Computed values

## 4H-SiC, (O_i–O_i) defect complex, 4H polytype, charge -2, Cs symmetry, further mode above the host's phonon bands: the only one, largest on a C with 4 Si as neighbours
r²SCAN results
harmonic vibrational wavenumber: 985 cm^-1

## clean Si(111)-2×2 with adatoms, band of the antisymmetric deformation of SiH3 bonded to Si (4 modes per cell) at the reacting site after the step Si2H6(g) → SiH3* + SiH3* (at an adatom and the nearest rest atom (bare Si and bare Si)), 1.5 nm² cell
PBEsol results
remark: the product may have lower forms
ω_harm (intensity-weighted mean): 882 cm^-1

## beta-Si3N4, (Hf_Si–C_Si) defect complex, charge +1, C1 symmetry, local vibrational mode: the 2nd highest of 3
r²SCAN results
harmonic vibrational wavenumber: 1285 cm^-1
harmonic frequency with ¹³C substituted for ¹²C at the defect C atom: 1254 cm^-1

## α-cristobalite SiO2(101) with a single-silanol density of 4.9 nm⁻², band of the bend of CH bonded to two C and Hf (mixed with the C-C stretch of CH bonded to two C and Hf; the 3rd highest in wavenumber of 5 such; 2 modes per cell) at the reacting site after the step O-H* + Hf(MeCp)2Me(OMe) → O-Hf(MeCp)2(OMe)* + CH4, 1.6 nm² cell
PBEsol results
remark: such values missed their lab check in r2SCAN+rVV10; the product may have lower forms
ω_harm (intensity-weighted mean): 928 cm^-1

## zincblende SiGe, (H_i–Ga_Si) defect complex, an ordered alloy, charge 0, Cs symmetry, local vibrational mode: the highest of 4 found about its light atoms, mainly a stretch of Ge-H
PBEsol at r²SCAN's lattice results
remark: rough, as the stretch pulls hard on its neighbours
harmonic wavenumber for a supercell of 64 lattice sites with single-k-point sampling: 1885 cm^-1

## Ru(0001) with no preadsorbed species, band of the C-H stretch of CH3 bonded to three Ru (one mode per cell) at the reacting site before the step Me* + H* → CH4 (earlier: CH4 dissociates at a bond to H), 1.0 nm² cell
rev-vdW-DF2 results
remark: such values missed their lab check in r2SCAN+rVV10
ω_harm: 2849 cm^-1

## H-saturated Ge(100)-2×1 (two H per dimer, one on each Ge), band of the rock of CH3 bonded to Si (the highest in wavenumber of 3 such; 3 modes per cell) at the reacting site after the step Ge-H* + SiMe3(NMe2) → Ge-SiMe3* + HNMe2, 1.3 nm² cell
rev-vdW-DF2 results
remark: the product may have lower forms
ω_harm (intensity-weighted mean): 826 cm^-1

## hydroxylated m-HfO2(-111) surface (OH coverage: 2.3 nm⁻² terminal, 2.3 nm⁻² bridging), band of the bend of OH bonded to two Hf (mixed with the Hf-O stretch of OH bonded to two Hf; the 5th highest in wavenumber of 5 such; one mode per cell) at the reacting site after the step (O)2HfCl2* + H2O → (O)2HfCl(OH)* + HCl (earlier: HfCl4 binds at O-H and loses Cl as HCl, then the grafted group loses Cl as HCl to another O-H), 1.3 nm² cell
rev-vdW-DF2 results
remark: such values missed their lab check in r2SCAN+rVV10; the product may have lower forms
ω_harm: 550 cm^-1

## gaseous SiCl2Br, name: bromodichlorosilyl radical
ωB97X-D3(BJ) results
harmonic wave number ν̃ of vibration 1 of 6 in order of increasing energy: 136 cm^-1
harmonic wave number ν̃ of vibration 2 of 6 in order of increasing energy: 149 cm^-1
harmonic wave number ν̃ of vibration 3 of 6 in order of increasing energy: 221 cm^-1
harmonic wave number ν̃ of vibration 4 of 6 in order of increasing energy: 419 cm^-1
harmonic wave number ν̃ of vibration 5 of 6 in order of increasing energy: 556 cm^-1
harmonic wave number ν̃ of vibration 6 of 6 in order of increasing energy: 598 cm^-1

## alpha-Al2O3 (space group R-3c), C on Al's site next to Ga on Al's site, charge +1, C1 symmetry, local vibrational mode: the 3rd highest of 3, mostly of atoms other than the defect's C
r²SCAN results
remark: its lab check passed, but had no case like this
harmonic vibrational wavenumber: 1048 cm^-1

## gaseous BiI2⁻, triplet, anion of: bismuth diiodide
ωB97X-D3(BJ) results
harmonic wave number ν̃ of vibration 1 of 4 in order of increasing energy: 18 cm^-1
harmonic wave number ν̃ of vibration 2 of 4 in order of increasing energy: 25 cm^-1
harmonic wave number ν̃ of vibration 3 of 4 in order of increasing energy: 116 cm^-1
harmonic wave number ν̃ of vibration 4 of 4 in order of increasing energy: 120 cm^-1

## wurtzite GaN (space group P63mc), (Zn_Ga–B_Ga) defect complex, charge -1, C1 symmetry, local vibrational mode: the 2nd highest of 8
PBEsol at r²SCAN's lattice results
remark: may lie within the host's longitudinal optical band
harmonic vibrational wavenumber: 744 cm^-1